rhombohedral GaIn<sub>2</sub>O<sub>6</sub>Sc (No. 146), uniaxial strain ∥ [1-100]: +1%; DFT-PBEsol; strain energy per atom: 0.672 meV atom⁻¹; longitudinal stress in uniaxial tension (+) or compression (−): 2.011 GPa
trigonal Mo<sub>3</sub>S<sub>4</sub>Se<sub>4</sub>W (No. 156), -2% isotropic strain within the (0001) plane; MACE-MPA-0+D3(BJ) (machine-learned potential); cell volume per atom: 18.4 Å³ per atom
monoclinic C<sub>4</sub>GeSi<sub>9</sub> (No. 8), +0.5% isotropic strain within the (100) plane; GFN1-xTB (tight binding); density of states N(E) averaged over approximately E<sub>F</sub> ± 0.4 eV: 0.084 states/eV per atom; strain energy per atom: 0.585 meV atom⁻¹; average in-plane stress (tensile positive): 1.283 GPa
cubic PtSTe (No. 216); WC; ν<sub>VRH</sub>: 0.309; longitudinal sound velocity v<sub>l</sub> (polycrystalline): 3.108 km s⁻¹; aggregate shear-wave velocity V<sub>S</sub>: 1.635 km s⁻¹; θ<sub>D</sub> from elastic constants: 187.2 K